Simulation summary

When Pt8Te3Se5 (Cm, #8) is calculated with r2SCAN+D3(BJ), the mean distance from Te to its 3 nearest neighbours is 2.577 Å and the mean distance from Se to its 3 nearest neighbours is 2.451 Å.